Computed values

[r2SCAN+SOC] Sr2CaAu (Pnma), (010) surface, 20.6 Å film: near-Fermi-level density of states (DOS, window half-width ≈ 0.2 eV) = 0.882 states/eV per atom
[GGA-PBEsol] Ge1 Ni2 V1 (P2₁/m, No. 11), (010)-oriented surface, film thickness 7.6 Å: near-Fermi-level density of states (DOS, window half-width ≈ 0.2 eV) = 0.804 states/eV per atom
[SOGGA] Ag3 Au1 (C2/m, No. 12): near-Fermi-level density of states (DOS, window half-width ≈ 0.2 eV) = 0.251 states/eV per atom, average Fermi velocity = 12.17 10⁵ m/s
[r²SCAN] Al3 Cu1 Ge2 Y3 (P6̄2m, No. 189): near-Fermi-level density of states (DOS, window half-width ≈ 0.2 eV) = 0.421 states/eV per atom
[r²SCAN] In1 Mg3 Zn2, slab cut parallel to the (110) plane, approximately 9 Å thick, indexed in the unit cell of the ordered structure (remark: doubtful): near-Fermi-level density of states (DOS, window half-width ≈ 0.2 eV) = 0.440 states/eV per atom
[HISS] Cu2 Ga1 La1 Sn1 (P4/nmm, No. 129) (remark: doubtful): near-Fermi-level density of states (DOS, window half-width ≈ 0.2 eV) = 0.357 states/eV per atom
[HSE] N1 Sn1 Y2 (P6₃/mmc, No. 194), (112̄0)-oriented surface, film thickness 8.7 Å: near-Fermi-level density of states (DOS, window half-width ≈ 0.2 eV) = 0.453 states/eV per atom
[MGGAC] C5 Hf3 Nb1 V1 (Imm2, No. 44): near-Fermi-level density of states (DOS, window half-width ≈ 0.2 eV) = 0.281 states/eV per atom
[TM] Pb1 Yb1 Zn1, slab cut parallel to the (101̄0) plane, around 8 angstroms thick, outermost zinc swapped out for lithium (remark: doubtful): near-Fermi-level density of states (DOS, window half-width ≈ 0.2 eV) = 0.678 states/eV per atom
[MGGAC] Cu1 Mo1 Zr2 (P4/mmm, No. 123), (110)-oriented surface, film thickness 4.7 Å: near-Fermi-level density of states (DOS, window half-width ≈ 0.2 eV) = 0.811 states/eV per atom
[rev-vdW-DF2] Hf1 S1 Se3 Ta1 (Pm, No. 6): near-Fermi-level density of states (DOS, window half-width ≈ 0.2 eV) = 0.354 states/eV per atom
[HSE] In1 Rh1 Ru1 Ti1 (F4̄3m, No. 216), (110)-oriented surface, film thickness 8.8 Å: near-Fermi-level density of states (DOS, window half-width ≈ 0.2 eV) = 0.375 states/eV per atom
[vdW-DF2] La1 Pt2 Si1 Zn1 (P4/nmm, No. 129), (100)-oriented surface, film thickness 6.3 Å: near-Fermi-level density of states (DOS, window half-width ≈ 0.2 eV) = 0.518 states/eV per atom
[v2-sregTM] In1 Sn1 Zr1 (Cmcm, No. 63): near-Fermi-level density of states (DOS, window half-width ≈ 0.2 eV) = 0.510 states/eV per atom
[HSE] Pd1 Zn3 (I4/mmm, No. 139), (100)-oriented surface, film thickness 9.2 Å: near-Fermi-level density of states (DOS, window half-width ≈ 0.2 eV) = 0.271 states/eV per atom
[HISS] N5 Ti2 V1 Zr2 (I4mm, No. 107), (110)-oriented surface, film thickness 8.7 Å: near-Fermi-level density of states (DOS, window half-width ≈ 0.2 eV) = 0.228 states/eV per atom